Calculated properties

* LiNaRb$_{2}$Te$_{2}$ (P$\bar{4}$m2, no. 115): TASK (remark: doubtful) directional harmonic mean hole mass ⟨1/m$_{h}$*⟩⁻¹ 1.158 m_0
* Zr$_{3}$HfSe$_{6}$Te$_{2}$ (Cm, no. 8), Cl$_{Se}$ center (site 4 of 6), 1 in 24: r²SCAN+D3(BJ) a 26.46 Å, length of lattice vector b 3.820 Å, c lattice constant 6.612 Å, mean dopant-site bond length (CN = 3) 2.716 Å, relative variation of the volume per atom -0.345 %
* AlIn$_{4}$Sb$_{5}$ (I$\bar{4}$, no. 82), In$_{i}^{×}$ center, 40-atom cell: DFT-HSE06 (remark: doubtful: the k-mesh, or the interpolation on it, may be too coarse) computed widest DOS gap near the Fermi level E$_{F}$ 0.696 eV
* YCuSi3 (P2/m): PET-MAD-S 1.6 (machine-learned potential) (remark: without LO-TO splitting) top zone-centre optical mode 467 1/cm
* Pt$_{2}$Ta (I4/mmm, no. 139), Al$_{Pt}$ center, 1 in 18: DFT-r2SCAN a 3.394 Å, c lattice constant 8.417 Å, mean dopant-site bond length (CN = 10) 2.780 Å, relative variation of the volume per atom 0.026 %
* Y7Ga3N2 (P2/m), Sn substituting for Ga (16-fold site), 1 in 6: SG4 near-Fermi-level density of states (DOS, window half-width ≈ 0.4 eV) 0.437 states/eV per atom
* Ga$_{3}$PdSc$_{2}$(10$\bar{1}$0) surface (P6$_{3}$/mmc, no. 194), 13.7 Å film: DFT-HSE06 near-Fermi-level density of states (DOS, window half-width ≈ 0.2 eV) 0.524 states/eV per atom
* Zn$_{3}$Pd$_{5}$Sr$_{4}$ (P$\bar{6}$m2, no. 187), In$_{Zn}$ center (site 2 of 2), 1 in 9: r²SCAN+SOC (remark: doubtful: it includes the strain energy of another functional's geometry) ΔE$_{sub}$ -0.12 eV
* CuFeHf$_{2}$ (Fm$\bar{3}$m, no. 225): PET-OMat-S (machine-learned potential) (remark: without LO-TO splitting) top zone-centre optical mode 164 1/cm
* Mg$_{2}$BaP$_{2}$O$_{8}$ (R$\bar{3}$, no. 148): r²SCAN+D3(BJ) (remark: doubtful: it includes the strain energy of another functional's geometry) enthalpy of formation -3.07 eV atom⁻¹
* SrPdP (P213), (001) surface, 6.4 Å film: DFT-r2SCAN surface energy γ 1.00 J/m2
* GaIn$_{3}$S$_{4}$Te$_{2}$ (Cm, no. 8), As$_{S}$ center (site 4 of 4), 1 in 12: DFT-PBEsol near-Fermi-level density of states (DOS, window half-width ≈ 0.4 eV) 0.149 states/eV per atom
* NiMo$_{2}$W$_{3}$ (Amm2, no. 38): DFT-r2SCAN a 4.360 Å, length of lattice vector b 3.230 Å, c lattice constant 12.80 Å, theoretical density 14.78 g/cm^3, mean nearest-neighbour distance 2.634 Å, minimum distance between any two atoms 2.619 Å
* GaIn$_{7}$Se$_{8}$ (P3m1, no. 156), In$_{Se}^{×}$ center (site 7 of 8), 48-atom cell: r²SCAN+D3(BJ) average outward breathing displacement of the defect's nearest neighbours -0.126 Å, largest displacement of a host atom 0.374 Å
* CoPdNi2 (I-4m2), (100) surface, 7.1 Å film: DFT-PBEsol near-Fermi-level density of states (DOS, window half-width ≈ 0.2 eV) 1.498 states/eV per atom, spin polarization near the Fermi level -77.30 %, highest spin magnetic moment among all atomic sites 2.038 μ_B
* C15 NbCo2 (Fd-3m), Cu substituting for Nb, 1 in 8: DFT-r2SCAN near-Fermi-level density of states (DOS, window half-width ≈ 0.4 eV) 1.030 states/eV per atom, spin polarization near the Fermi level -14.13 %, net spin magnetization integrated over the cell 27.14 μ_B, highest spin magnetic moment among all atomic sites 1.820 μ_B